crystal, system, functional, Te–N distance (center to ligand) [Å], angle between two Te–N bonds [degrees]
gaseous Te(NH2)(NHtBu)⁻, "doublet, anion of: amido(tert-butylamido)tellurium", ωB97X-D3(BJ), 2.231, 153